Computed values

At the RPBE on r2SCAN geometries level, dissolved Sc in Ni2Si [Pnma] (rich limits set by the pure elements or spontaneous vacancies, ignoring other compounds) (remark: the same calculation in r2SCAN missed its lab check) shows a Ni-rich equilibrium activation enthalpy of diffusion via V_Ni, with its most stable site as the zero of energy of 3.87 eV and a Q (V_Ni mechanism, equilibrium, Si-rich, from the most stable site) of 1.77 eV.
According to PBEsol on r2SCAN geometries, Ta dissolved in Al3Ni2 [P-3m1, trigonal] (chemical potentials bounded by the elemental phases or spontaneous vacancy formation, competing compounds not considered) (remark: the same calculation in r2SCAN missed its lab check; may not be converged with the cell's size; this route is in doubt) has a Ni-rich equilibrium activation enthalpy of diffusion via V_Ni, with its most stable site as the zero of energy of 6.36 eV and a Q (V_Ni mechanism, equilibrium, Al-rich, from the most stable site) of 2.22 eV.
According to RPBE on r2SCAN geometries, Cr dissolved in nickel monoaluminide [Pm-3m, cubic] (chemical potentials bounded by the elemental phases or spontaneous vacancy formation, competing compounds not considered) (remark: the same calculation in r2SCAN missed its lab check; this route is in doubt) has a Ni-rich equilibrium activation enthalpy of diffusion via V_Ni, with its most stable site as the zero of energy of 4.69 eV and a Q (V_Ni mechanism, equilibrium, Al-rich, from the most stable site) of 2.39 eV.